The point defect Mg_Au in CuPd6AuSn4 (P-3m1) (site fraction 1/4) was studied in r2SCAN meta-GGA, where its lattice parameter a equals 4.558 Å, its cell parameter along the c axis equals 11.27 Å, its ⟨d_NN⟩ (dopant site, 14-fold coordination) equals 2.957 Å and its relative change in volume per atom equals 0.165 %.
Within MS1, the point defect Bi_Sn in Au8Sn (I4/mmm) (site fraction 1/8) is found to have a N(E) within ~0.4 eV of E_F of 0.326 states/eV per atom.